| Crystal | Space group | Case | observed | Theory | Calculated band gap [eV] |
|---|---|---|---|---|---|
| ScIn3S6 | R3 | - | - | HSE12s | 2.5 |
| O2 Ti1 | P63/mmc | - | O2 Ti1 (anatase, I41/amd): band gap 3.2 eV (bulk value) | HSE06 hybrid DFT | 5.0 |
| Pb3 S1 Te2 | P3m1 | - | - | evGW0@PBEsol | 1.1 |
| Sn6SSeTe4 | Cm | - | - | HISS+SOC | 0.3 |
| Be2 Hg3 S5 | R3m | -2% [0001] uniaxial strain | - | HSE06 hybrid DFT | 1.2 |
| Pd1 Pt1 Si1 | Amm2 | under uniaxial strain of +3% in the [100] direction, other dimensions fixed | - | TPSS | 0.0 |
| K2NiF4-type Ca2GeO4 | - | +0.5% [110] uniaxial strain | - | mBEEF | 3.8 |
| Zn2SnSiBi4 | I-4 | - | - | revTPSS | 0.0 |